Calculations on Ni17Th2 in P63/mmc with r²SCAN yield a density of states within about 0.4 eV of the Fermi level of 1.053 states/eV per atom, a spin polarisation near the Fermi level of -61.46 % and a largest spin moment on one atom of 0.596 μB. Calculations on Al3N2P in P3m1 with GGA-PBE yield a density of states within about 0.4 eV of the Fermi level of 0.110 states/eV per atom. Calculations on Al10WTa in P312 with GGA-PBE (remark: doubtful) yield a density of states within about 0.4 eV of the Fermi level of 0.291 states/eV per atom. Calculations on a neutral Al vacancy in Al12Nb in Im-3 (26-atom supercell) with GGA-PBEsol yield a density of states within about 0.4 eV of the Fermi level of 0.496 states/eV per atom. Calculations on a neutral Co vacancy (next to 8 Co and 4 Mo) in Co6MoTa in P4/mmm (32-atom supercell) with GGA-PBE yield a density of states within about 0.4 eV of the Fermi level of 0.943 states/eV per atom, a spin polarisation near the Fermi level of -12.66 % and a largest spin moment on one atom of 0.452 μB. With r²SCAN, we obtain for Ti replacing Mo in AgMo in P21/m (1 out of 16) a density of states within about 0.4 eV of the Fermi level of 0.538 states/eV per atom. With PBE+D3(BJ), we obtain for a sheet of Cu3SnO4 a density of states within about 0.4 eV of the Fermi level of 0.425 states/eV per atom. Calculations on FeAl2Co3 in P-3m1 with r2SCAN+rVV10 yield a density of states within about 0.4 eV of the Fermi level of 0.379 states/eV per atom, a spin polarisation near the Fermi level of 13.24 % and a largest spin moment on one atom of 2.892 μB. Calculations on a neutral Ru vacancy in AlRu2Nb in P4/mmm (32-atom supercell) with GGA-PBEsol yield a density of states within about 0.4 eV of the Fermi level of 0.358 states/eV per atom. With r2SCAN+D4, we obtain for a neutral In vacancy in InGaSbBi in R3m (28-atom supercell) a density of states within about 0.4 eV of the Fermi level of 0.284 states/eV per atom. Calculations on beta-tin Si with GGA-PBE yield a density of states within about 0.4 eV of the Fermi level of 0.389 states/eV per atom. Calculations on a neutral Zr-on-W antisite defect in WZrC in P3m1 (27-atom supercell) with GGA-PBEsol yield a density of states within about 0.4 eV of the Fermi level of 0.590 states/eV per atom.